## YInI6 (space group C2), sheet, 2 layers
rVV10 results
theoretical smallest direct gap: 1.443 eV

## triclinic Cu2P3Zr2 (space group P-1), substitutional As impurity at the P site (next to 4 Cu and 3 Zr), substitution level 1/12
HSE06 results
density of states within about 0.4 eV of the Fermi level: 0.284 states/eV per atom

## tetragonal AuBi2Y (space group P4/mmm), neutral Au vacancy, supercell of 32 atoms
r²SCAN+rVV10 results
density of states within about 0.4 eV of the Fermi level: 0.449 states/eV per atom

## AgGaTe2 (space group P-4m2), Mg substituting for Ag, 1 in 8
r2SCAN results
substitution energy: -1.03 eV

## Mg6Rh2Pd (space group P-3m1), Sn substituting for Mg (next to 3 Mg, 1 Pd and 3 Rh), 1 in 24
r2SCAN results
density of states within about 0.4 eV of the Fermi level: 0.335 states/eV per atom

## Cr2Pt6B (space group Fm-3m), (111) surface, 13.8 Å film
r2SCAN results
net magnetic moment: 0.79 μB per atom

## Nb2PdTe6, substitutional Ir impurity at the Nb site in a sheet, substitution level 1/6
BEEF-vdW results
density of states within about 0.4 eV of the Fermi level: 0.340 states/eV per atom

## monoclinic La2O6SnSr(001) surface (space group P21/c), 9.0 Å slab
HSE06 results
theoretical smallest direct gap: 3.474 eV

## trigonal Ho2O3(0001) surface (space group P-3m1), 11.5 Å slab
PBEsol+U results
remark: not the ground state
largest spin moment on one atom: 3.948 μB

## orthorhombic Cd3S2Se2Zn (space group Amm2)
PBEsol results
formation energy: -0.48 eV per atom

## delta-Pd2Al3 (space group P-3m1), (10-10) surface, 18.2 Å film
v2-sregTM results
density of states within about 0.2 eV of the Fermi level: 0.293 states/eV per atom

## beta1-Ni3Si, substitutional Mg impurity at the Si site, substitution level 1/8
AM05 results
density of states within about 0.4 eV of the Fermi level: 0.802 states/eV per atom